Simulation summary

When an orthorhombic Ga₃Ni₄Y₂(101) slab (Cmce) (spin polarisation off) is calculated with r2SCAN meta-GGA, the surface energy γ is 1.4 J/m^2.
When the (021) surface of Ag8In7HfTe8Se8 (C2) is calculated with r2SCAN+rVV10, the surface energy γ is 0.4 J/m^2.